PBE+U gives a Cr atom occupying a Ge lattice site in ilmenite-type zinc metagermanate in R-3 (25% Cr substitution) a total spin moment per cell of 2 μ_B and a largest atomic spin magnetic moment of 2.049 μ_B. HSE gives Al substituting for Pb (next to 3 S and 3 Te) in Pb3SSeTe in P3m1 (1 in 12) (remark: doubtful) a total spin moment per cell of 0.500 μ_B and a largest atomic spin magnetic moment of 0.046 μ_B. r²SCAN predicts that an In atom occupying a Cd lattice site in zinc-blende cadmium selenide (on 1 of 16 sublattice sites) (remark: doubtful: the moment doesn't fit the electron count, so bands are partly filled on this k-mesh) has a total spin moment per cell of 0.750 μ_B and a largest atomic spin magnetic moment of 0.155 μ_B. PBE+D3(BJ) predicts that P substituting for S (site 1 of 2) in Al2SeS in R3m (1 in 8) (remark: doubtful: the moment doesn't fit the electron count, so bands are partly filled on this k-mesh) has a total spin moment per cell of 0.790 μ_B and a largest atomic spin magnetic moment of 0.146 μ_B.